Calculated properties

formula  space group  method  IP of the freestanding monolayer [eV]  vacuum potential step across an isolated monolayer [eV]  calculated ΔEg (free-standing 1L − bulk) [eV]  net magnetic moment per unit area of a freestanding monolayer [μB per nm²]  exfoliation energy per unit area [meV/Å^2]
LuHBr  R-3m, #166  DFT-PBE  3.00  0.00  0.00  0  0.50